DFT results

compound & space group & system & theory & remark & result \\
\hline
orthorhombic HfTi$_{2}$N$_{4}$ & Pnma & - & r2SCAN & - & G-modulus 99 GPa; Young's modulus 256 GPa \\
orthorhombic RbYZnS$_{3}$ & Cmcm & - & an optimally tuned hybrid (PBE-based) & - & tuned fraction of short-range exact exchange 33.7 %; mean-square spread of the Wannier orbital chosen for optimal tuning 2.30 Å² \\
rhombohedral Bi$_{2}$MnTe$_{4}$ & R$\bar{3}$m & - & rev-vdW-DF2 & - & E$_{form}$ -0.17 eV per atom \\
orthorhombic ThSc$_{3}$P$_{4}$ & Cmmm & (201)-oriented surface & r2SCAN+rVV10 & - & E$_{vac}$ − E$_{F}$ 3.62 eV \\
monoclinic AsIO$_{5}$ & Cc & Zr substitutional on As & r2SCAN, against HSE06's band edges & - & energy of the defect's acceptor level (E$_{VBM}$ = 0) 1.05 eV; trap depth of the deepest defect level, relative to the nearest band edge 1.05 eV \\
orthorhombic CaNiAs$_{2}$ & Cmcm & (001)-oriented surface, slab: large & r2SCAN & - & *OH adsorption energy ΔE from r2SCAN -0.45 eV; *COOH adsorption energy ΔE from r2SCAN -1.24 eV; r2SCAN adsorption energy difference (OH minus COOH) 0.79 eV \\
orthorhombic Ca$_{3}$AsN & Pnma & C substitutional on N & the study of a defect in HSE06 (with r2SCAN+rVV10's lattice and size correction) & - & donor level below the CBM (HSE06) 1.44 eV; defect acceptor ionization energy E$_{A}$ − E$_{V}$ calculated with HSE06 0.90 eV; deepest defect transition level measured from the nearer of the VBM and CBM (HSE06) 0.78 eV \\
orthorhombic Hf$_{4}$SiC$_{2}$ & Cmcm & - & r2SCAN+rVV10 & - & G-modulus 118 GPa; Young's modulus 293 GPa \\
monoclinic Y$_{2}$O$_{2}$(SeO$_{3}$) & P2$_{1}$/c & (100)-oriented surface & r2SCAN & - & surface energy 0.52 J m-2 \\
Cs2Bi4Se7 & P21/m & - & r2SCAN & - & G-modulus 16 GPa; Young's modulus 40 GPa \\
triclinic CaHf$_{15}$O$_{31}$ & P1 & - & r2SCAN & - & bulk modulus B$_{0}$ 203 GPa \\
HoPd6Cu6 & Immm & (001) surface & the study of adsorption in HSE06+D4 (starting from r2SCAN's structures) & - & HSE06+D4 adsorption energy of hydrogen -0.81 eV; E$_{ads}$ of CO (HSE06+D4) -1.58 eV; HSE06+D4 adsorption energy difference ΔE_H* − ΔE_CO* 0.78 eV \\
orthorhombic Hf$_{2}$CuSi$_{4}$ & Cmcm & (171)-oriented surface & PBEsol & - & E$_{vac}$ − E$_{F}$ 4.46 eV \\
MgCrVO4 & Imma & - & r2SCAN+U (on a learned potential's structures, which DFT didn't relax again where its forces were small, with any size correction from that potential's own relaxations) & - & lowest energy barrier for long-range migration of interstitial Cu 0.92 eV \\
chalcopyrite CdGeAs$_{2}$ & I$\bar{4}$2d & (100)-oriented surface & r2SCAN & on (100), C next to Cd, O to Cd and Ge & r2SCAN dissociative adsorption energy of CO$_{2}$ (adjacent fragments) 0.30 eV \\
SrSnO2 & Pmmn & - & HSE06 & - & computed direct band gap 1.91 eV \\